Calculations on the ligand transfer F* + CH3COCl → Cl* + CH3COF, which hands Cl to a top Ga atom (originally bonded to 3 F and 2 O) on fluorinated β-Ga2O3 (010) surface with an F coverage of 11.6 nm⁻² (1.37 nm² cell) with r²SCAN+rVV10 (remark: the saddle covers only part of the step; the surface is metastable, as it has a lower form) yield a Cl-Ga separation at the saddle point (bond formed in the reaction) of 2.24 angstrom, a C-F separation at the saddle point (bond formed in the reaction) of 2.12 angstrom, a r(C-Cl) at the TS, bond broken of 2.58 angstrom and a lower bound for the TS imaginary mode (magnitude) of 42 cm⁻¹.